Computed values

| Compound | System | Theory | Remark | Binding energy E$_{b}$ of the carbon 1s level with respect to the vacuum level of the surface without adsorbates (calibrated to one measured line) [eV] |
|---|---|---|---|---|
| low-cristobalite SiO$_{2}$ (101) facet terminated by single silanols at 4.9/nm² | C atom (in a molecule with no bond to the surface; bonded to 2 H and 2 C; C-C 1.49 to 1.52 Å) of intact adsorbed butanal, coverage 0.61 per nm² | PBEsol ΔSCF on r2SCAN+rVV10 geometries | its lab check passed, but had no case like this; at best metastable, as a reacted form is lower | 291.25 |